Al3SbAs2 in P3m1, (11-20) slab, film thickness 6.3 Å; DFT-PBE; average nearest-neighbor distance ⟨dNN⟩ 2.505 Å; z_max − z_min of the slab's atomic positions 5.008 Å; shortest interatomic distance 2.449 Å
Co2GeSi in P21, (001) slab, film thickness 9.1 Å; DFT-PBE; average nearest-neighbor distance ⟨dNN⟩ 2.298 Å; z_max − z_min of the slab's atomic positions 8.435 Å; shortest interatomic distance 2.224 Å
thallium bismuth telluride, (11-20) slab, around 11 angstroms thick, outermost bismuth swapped out for antimony; DFT-PBEsol; average nearest-neighbor distance ⟨dNN⟩ 3.075 Å; thickness excluding van der Waals radii 8.987 Å; distance from a substituted site to the nearest host atom in the film 2.904 Å
indium arsenide, (110) slab, film thickness 8.6 Å; DFT-PBEsol; average nearest-neighbor distance ⟨dNN⟩ 2.620 Å; z_max − z_min of the slab's atomic positions 7.024 Å; shortest interatomic distance 2.607 Å
AlScN2 in P4/mmm, (110) slab, film thickness 6.4 Å; DFT-PBEsol; average nearest-neighbor distance ⟨dNN⟩ 2.063 Å; z_max − z_min of the slab's atomic positions 4.386 Å; shortest interatomic distance 1.952 Å
TiZrN in Cmmm, (010) slab, film thickness 3.8 Å; DFT-PBE; average nearest-neighbor distance ⟨dNN⟩ 2.115 Å; z_max − z_min of the slab's atomic positions 2.888 Å; shortest interatomic distance 2.084 Å
MoW in Cmmm, (010) slab, film thickness 8.9 Å; DFT-PBEsol; average nearest-neighbor distance ⟨dNN⟩ 2.662 Å; z_max − z_min of the slab's atomic positions 6.535 Å; shortest interatomic distance 2.656 Å
Cd4As2S in P3m1, (11-20) slab, film thickness 4.4 Å; DFT-PBEsol; average nearest-neighbor distance ⟨dNN⟩ 2.476 Å; z_max − z_min of the slab's atomic positions 3.208 Å; shortest interatomic distance 2.373 Å
BaSrO2 in P4/mmm, (110) surface, 5.4 Å film; DFT-PBE; average nearest-neighbor distance ⟨dNN⟩ 2.477 Å; z_max − z_min of the slab's atomic positions 2.881 Å; shortest interatomic distance 2.358 Å
zinc silicate in Pbam, (010) slab, film thickness 4.7 Å; DFT (r2SCAN); average nearest-neighbor distance ⟨dNN⟩ 1.813 Å; z_max − z_min of the slab's atomic positions 2.955 Å; shortest interatomic distance 1.771 Å
orthorhombic GeS in Pnma, sheet, 2 layers; rev-vdW-DF2; average nearest-neighbor distance ⟨dNN⟩ 2.433 Å; thickness excluding van der Waals radii 7.860 Å; average interlayer spacing 5.240 Å
VMnO4 in Cmmm, (100) slab, film thickness 12.6 Å; DFT-PBEsol; average nearest-neighbor distance ⟨dNN⟩ 1.829 Å; z_max − z_min of the slab's atomic positions 12.17 Å; shortest interatomic distance 1.729 Å